Computed values

Compound, Space group, Method, Remark, Excess enthalpy over a mechanical mixture of P4/mmm CsMg4As3 and P4/mmm RbMg4As3 [meV/atom]
CsRb2Mg12As9, Cmmm, LDA, doubtful: it includes the strain energy of another functional's geometry, 0.639